Compound, Space group, System, Functional, Remark, Result
CuBi intermetallic, "R-3m, #166", -, optB86b-vdW, with spin-orbit coupling, energy relative to the most stable decomposition products 138 meV/atom
palladium zirconium oxide PdZrO3, "P21/m, #11", -, r2SCAN meta-GGA, -, V/N 14.2 Å³/atom
cobalt indium phosphide Co3In2P4, "P-4m2, #115", -, r2SCAN+rVV10, -, V/N 17.9 Å³/atom
LaRu2, P63/mmc, -, r2SCAN meta-GGA, -, ΔHf -0.12 eV per atom
As1 F1 Zr1, "P4/nmm, #129", -, r2SCAN+rVV10, -, V/N 19.6 Å³/atom
CoNi2Ge2, Pbcm, -, r2SCAN meta-GGA, -, V/N 12.5 Å³/atom
VCo3Be2 intermetallic, "P-3m1, #164", -, r2SCAN meta-GGA, -, G 140 GPa; E-modulus 348 GPa
MgMn2Zn intermetallic, "Fm-3m, #225", (100) facet, r2SCAN meta-GGA, -, E_vac − EF 3.48 eV
lead bismuth telluride PbBiTe3, "R-3, #148", (02-21) facet, r2SCAN+rVV10, -, surface formation energy 0.14 J/m2
tantalum tungsten carbide Ta2WC3, "P-3m1, #164", -, r2SCAN meta-GGA, -, G 214 GPa; E-modulus 535 GPa
magnesium molybdenum selenide MgMo2Se7, "P1, #1", -, r2SCAN+rVV10, -, V/N 23.0 Å³/atom
Ti2Nb3Fe10Sn5 intermetallic, "Imm2, #44", -, "PBEsol+DMFT at 600 K with a fixed double counting, paramagnetic", -, energy gap from paramagnetic DMFT 0.0 eV; largest equal-time local moment along one axis in DMFT 2.32 μ_B; largest long-lived local moment along one axis in paramagnetic DMFT 1.80 μ_B